Simulation summary

PBEsol gives a neutral Zn interstitial in LaScZn2 (P4/mmm) (32-atom cell) a D(E) averaged from about 0.4 eV below to about 0.4 eV above E_F of 0.808 states/eV per atom.

HSEsol gives a neutral Ag vacancy (site 3 of 5) in Ag12InSn3 (P4/mmm) (32-atom cell) a D(E) averaged from about 0.4 eV below to about 0.4 eV above E_F of 0.294 states/eV per atom.